Formula, System, Functional, Remark, Result
porous methylated silica glass (SiCOH) containing two CH3 groups per three Si (modeled by Si27C18O45H54), "reaction Si-CH3 + H2O → Si-OH + CH4 of one molecule with one Si-CH3 bond, attack at the Si of one SiO3C1 unit, 1.84 Å bond picked for low saddle-point energy, leaving C attached to 3 H and 1 Si at 110°, 111° and 111° to this bond", transition-state theory on r²SCAN+rVV10, not checked against measurements; the glass is a bond-switching model; includes a lasting rearrangement of the glass; no tunnelling or back reaction, "base-10 logarithm of the per-bond reaction rate in s⁻¹ under equilibrium with the gas phase (p = 1 bar, T = 400 °C) -6.3; base-10 logarithm of the per-bond reaction rate in s⁻¹ under equilibrium with the gas phase (p = 1 bar, T = 900 °C) -1.2"
gaseous RuBr2, name: ruthenium dibromide, PBE0-D3(BJ)//ωB97X-D3(BJ), not checked against measurements, vertical ionization potential 9.49 eV; E(neutral) − E(anion) with both at the neutral equilibrium geometry 2.55 eV; adiabatic electron affinity E_ea 2.61 eV; vertical detachment energy of the anion 2.67 eV
"methylated a-SiO2 slab modeling SiOCH, bearing 2.8 Si-CH3 groups and 1.4 OH groups per nm²", "bis(2,4-dimethylpentadienyl)ruthenium adsorbed, 1.45 nm² slab cell, gas phase at 10 Pa", transition-state theory on ωB97M-V//r²SCAN+rVV10, not checked against measurements; one patch of a glass that a learned potential made; the slab may have a lower form, "log10 of the equilibrium fractional coverage of the molecular (non-dissociated) precursor state at 250 °C, ignoring its reactions -4.8"
interstitial H near the interface of amorphous ZrO2 on amorphous Al2O3, "3.3 Å into the amorphous ZrO2 from interface 1, bonded to 1 O at charge +1, bonded to 2 Zr at charge -1", r2SCAN, one site in one model; a metastable level in HSE06; the same calculation in HSE06 missed its lab check, 0/-1 CTL referenced to the VBM of amorphous ZrO2 1.27 eV